Calculated properties

Within rev-vdW-DF2 on r2SCAN+rVV10 geometries, one Br atom on a free-standing graphene sheet with a double-vacancy defect (remark: r2SCAN+rVV10 missed the one such barrier measured; bonds of the sheet break open; partly strain, at r2SCAN+rVV10's lattice constant) is found to have an energy relative to the free atom (at the transition state for passing through) of 1.13 eV, an energy relative to ½ Br2 (at the transition state for passing through) of 2.37 eV and an energy relative to an adatom on the pristine sheet (at the transition state for passing through) of 1.99 eV.